First-principles data

[LAK with a full core hole on r2SCAN geometries] amorphous In2O3, O atom (neighbours In at 2.11 Å (which has 6 O), In at 2.11 Å (6 O), In at 2.27 Å (6 O), In at 2.64 Å (6 O)), defect-free, quenched sample 5, 1 eV broadening, energy scale calibrated to ZnO's measured peak (remark: not checked against measurements; a learned potential made the glass): O K-edge σ_abs at peak 1 of 4 = 1.17 Mb, absolute height of the 2nd of 4 peaks in the oxygen K-edge absorption spectrum = 0.55 Mb, O K-edge XAS peak height (absolute cross section, 3rd of 4 peaks) = 0.70 Mb, O K-edge absorption cross section at the 4th of 4 peaks = 0.33 Mb
[HSE06 ΔSCF on r2SCAN+rVV10 geometries] low-cristobalite SiO2 (101) facet terminated by single silanols at 4.9/nm², Zr atom (in C6H17N3Zr; bonded to 3 N and C, and to 2 O of the surface) of the adsorbed product of the step O-Zr(NMe2)3* + O → O-Zr(NMe2)2(NMeCH2)* + OH (earlier: Zr(NMe2)4 binds at O-H and loses NMe2 as HNMe2), adsorbate coverage of 0.61 per nm² (remark: its lab check passed, but had no case like this; its calibration, in a metal, may not carry over; the product may have lower forms; less sure for a transition metal in a compound): Zr 3d5/2 binding energy (referenced to the vacuum level of the adsorbate-free surface, calibrated to one measured line) = 185.96 eV
[r2SCAN+rVV10 with spin–orbit coupling] an adatom of Mn on free-standing monolayer 2H-WSe2 (remark: such values missed their lab check): (+/0) level relative to the valence band maximum = 0.89 eV, donor ionization energy (+/0) = 0.52 eV, (+1/0) transition level referenced to vacuum = -4.20 eV
[ωB97X-D3(BJ)] gas-phase ligand exchange Rh(acac)(cod) + Al(CH3)2Cl → Rh(cod)Cl + Al(acac)(CH3)2, acac: acetylacetonate, cod: 1,5-cyclooctadiene: entropy of the singlet transition state for step 2 of 2 relative to the separated reactants at 298 K and 1 bar = -200.1 J/(mol K), zero-point correction to the barrier measured from the separated reactants for step 2 of 2 on the singlet pathway = 3.7 kJ/mol
[r2SCAN+rVV10] clean Si(111)-(2×2) adatom reconstruction, reaction AsCl3(g) → AsCl2* + Cl* (dissociative adsorption; AsCl2 goes to the Si rest atom and Cl to the Si adatom) at an adatom and the nearest rest atom (bare Si and bare Si), A = 1.54 nm² per surface cell (remark: not checked against measurements): E_ads of the unreacted molecule (negative = bound) = -0.67 eV, reaction energy ΔE, separated reactants → product = -2.92 eV
[HISS] zinc-blende SiC, substitutional Zn impurity at the Si site, M_tot = 1 μ_B at q = -1, M_tot = 0 μ_B at q = -2 (remark: such values missed their lab check): emission FWHM at 0 K for electron capture in charge state -1 = 0.42 eV, PL FWHM (0 K, hole capture, initial charge -2) = 0.36 eV
[HSE06] α-Al2O3 (R-3c), substitutional Ru impurity at the Al site, charge +2, spin 3/2, about C3 symmetry, nucleus: Ru with 6 O at 1.89 to 1.96 Å, part of the defect and with the most spin: integrated spin magnetization in the atom's Voronoi volume = 2.099 electrons, site-projected net spin of s character (PAW sphere) = 0.008 electrons, integrated p spin density inside the atomic PAW sphere = 0.009 electrons, d-projected spin magnetization within the atom's PAW sphere = 2.072 electrons, f-projected spin magnetization within the atom's PAW sphere = 0.001 electrons
[HSE06] HfO2 (Pca21), Si-Si pair (Si_Hf–Si_Hf), charge -1, spin 1/2, about C1 symmetry, nucleus: Si with 6 O at 1.79 to 1.87 Å, part of the defect, 3.12 Å from the atom with the most spin (remark: this charge is never the stable one; the electron may be partly the host's own; the isotropic part lacks core polarization): ²⁹Si HFC A_xx (principal value of smallest magnitude) = -35.8 MHz, ²⁹Si A-tensor principal component of second-largest magnitude = -36.0 MHz, ²⁹Si HF tensor principal value A_ii (largest in magnitude) = -41.6 MHz
[PBEsol] cubic TaC, substitutional S impurity at the Ta site (remark: not checked against measurements): change in defect formation energy at -1.5% volumetric strain under hydrostatic deformation = -41 meV, change in defect formation energy at +1.5% volumetric strain under hydrostatic deformation = 21 meV, formation energy shift under -2% in-plane biaxial strain on (001) = -178 meV, formation energy shift under +2% in-plane biaxial strain on (001) = -14 meV, formation energy relative to the unstrained crystal at -1% strain under [100] uniaxial stress = -23 meV, formation energy relative to the unstrained crystal at +1% strain under [100] uniaxial stress = 5 meV
[r2SCAN+rVV10//rev-vdW-DF2] reaction Cu(P(CH3)3)(acac)* → Cu(CH3C(O)CHC(CH2)O)(P(CH3)3)* + H* on Al-terminated θ-CuAl2(001) precovered with 15.9 Al per nm², 1.83 nm² cell, acac: acetylacetonate (remark: the same calculation in rev-vdW-DF2 missed its lab check on clean surfaces' barriers; the surface itself rearranges; the clean surface was searched harder than the layer; it binds differently on the clean surface): ΔΔE_TS (covered − clean, each vs. gas phase) = 0.19 eV
[r2SCAN] interfacial N dangling bond backed by two Ga and one Al, with F added, in Si3N4 on the polar faces of Al0.25Ga0.75N, 1.1 Å into the Al0.25Ga0.75N from its (000-1) nitrogen-face interface with Si3N4 (interface 2) (remark: one site in one model; a lower structure may be missing; the passivant doesn't stay bonded at the defect; the defect moves or rebonds away from this site; a nearby site is lower; a lower state of another sort isn't counted; its depth differs with its charge; the same calculation in HSE06 missed its lab check): ε(0/-1) − E_VBM, Al0.25Ga0.75N = 0.38 eV
[rev-vdW-DF2] bare Cu(111), band of the C-C stretch of CH bonded to two C and Cu (mixed with the bend of CH bonded to two C and Cu; C-C stretch of CH bonded to two C; the higher in wavenumber of 2 such; one mode per cell) at the reacting site after the step RuCp2 → Ru(C5H5)* + C5H5*, 0.9 nm² cell (remark: such values missed their lab check in r2SCAN+rVV10; the product may have lower forms): harmonic frequency ω = 1314 cm-1
[r2SCAN on HSE06 geometries] HfZrO4 (Pc), Al on Hf's site next to Ti on Hf's site, polar orthorhombic phase, Hf and Zr in alternate (001) planes, charge 0, spin 1/2, about C1 symmetry, nucleus: O with 1 Al at 1.87 Å, 1 Zr at 2.25 Å and 1 Ti at 2.71 Å, with the most spin (remark: a lower, rearranged state exists; in a test radical the isotropic part was over 25% off the all-electron value): Fermi contact hyperfine coupling a_iso of ¹⁷O = -89.2 MHz, anisotropic ¹⁷O hyperfine coupling constant b (A∥ = a + 2b) = -107 MHz
[DD-PBE0 on r2SCAN geometries] one Tl interstitial in porous carbon-doped oxide (SiCOH) with a methyl-to-Si ratio of 2/3, q = 0, ensemble mean over amorphous models, lowest-energy site in each (remark: not checked against measurements; the glass is a bond-switching model): insertion energy relative to an isolated Tl atom = -0.16 eV
[harmonic transition-state theory on r2SCAN+rVV10//rev-vdW-DF2] the reaction MoO(EtCp)* → Mo(EtCp)* + O* on Mo(110) (remark: the same calculation in rev-vdW-DF2 missed its lab check on barriers; an adsorbate's ring lies on the surface, and has nearly left its metal): log₁₀(k_−1/s⁻¹), reverse step, per site with θ = 1 for each reacting adsorbate, T = 300 °C = 5.1
[PBEsol at r2SCAN's lattice] InP, H-H pair (H_i–H_i), charge state 0, D_2d symmetry: bond length r(H–H) in the defect center (64-site supercell, one k point) = 0.777 Å
[r2SCAN] GaN, Zn-Be pair (Zn_Ga–Be_i), charge +1, Cs symmetry, local vibrational mode: the 3rd highest of 7, in a phonon gap: fraction of the mode's kinetic energy on an N atom 1.65 Å from the defect's Be (larger fraction of 2 such atoms) = 0.26, fractional contribution to the mode's kinetic energy from the smaller contributor of 2 nitrogen atoms 1.65 Å from the defect's beryllium = 0.25, mode kinetic energy fraction on N at 1.75 Å from the defect's Be = 0.13, fraction of the mode's kinetic energy localized on the defect's Be atom = 0.11, kinetic energy fraction of the mode localized on a N atom near the defect = 0.07
[RPBE on rescaled r2SCAN geometries] Ru (P63/mmc), Ti-O pair (Ti on Ru's site and interstitial O), 96-site supercell (remark: not checked against measurements; only an order of magnitude, with no vibrational entropy): base-10 logarithm of the mass-action constant for pair formation at 100 °C (dilute solution, concentrations per host atom) = 13.7, base-10 logarithm of the mass-action constant for pair formation at 400 °C (dilute solution, concentrations per host atom) = 7.9
[HSE06] an O vacancy with added 2 H near the interface of SiO2 on the polar faces of GaN, 1.4 Å into the amorphous SiO2 from interface 2, the N face, (000-1), of GaN against SiO2 (remark: one site in one model; not checked against measurements): binding energy (positive if bound) relative to 2 separate atoms of interstitial H 3.9 Å into the amorphous SiO2 (Fermi level at the CBM of GaN) = 0.63 eV
[binary-encounter-Bethe (BEB) theory on G0W0 levels//ωB97X-D3(BJ)] gaseous SnMe3(NiPr2), name: (diisopropylamido)trimethyltin (remark: this method missed its lab check): maximum total electron ionization cross section σ_max = 34.8 Å²
[LAK on r2SCAN geometries] InGaZnO4 (R3m) with Sc on 6.25% of the Zn sites (7.7×10²⁰ cm⁻³), crystal with Ga and Zn in separate layers, periodic array of neutral dopants, at the undoped r2SCAN lattice, no spin-orbit coupling (remark: the same calculation in HSE06 missed its lab check): calculated Δ(E_C − E_V) on doping for the host-like band edges = 0.084 eV
[r2SCAN+rVV10] freestanding (110)-oriented rutile TiO2 (P42/mnm) film 6 cation layers thick, (2×1) slab cell, clean, 2 Nd-for-Ti substitution and 1 V_O per 38 Å² surface unit cell, dopants in the surface cation plane (remark: this method missed its lab check): E_seg, energy with the dopants at the segregated site minus that with them at the film center = -0.395 eV per Nd
[ωB97M-V//ωB97X-D3(BJ)] gas-phase protolysis MoO2(acac)2 + CH3CH(CH3)OH → MoO2(CH3CH(CH3)O)(acac) + Hacac, Hacac: acetylacetone (enol), acac: acetylacetonate (remark: this method missed its lab check on activation energies; the saddle lies below the separated products): Δ‡H at 298 K (singlet PES, referenced to separated reactants) = -18.4 kJ/mol
[PBEsol on HSE06 geometries] ZnO, N-Na pair (N_O–Na_Zn), +2 charge state, S = 1, near-C1 symmetry: sum of N atomic spin populations = 1.06 electrons, sum of Na atomic spin populations = 0.01 electrons, sum of O atomic spin populations = 0.75 electrons, sum of Zn atomic spin populations = 0.18 electrons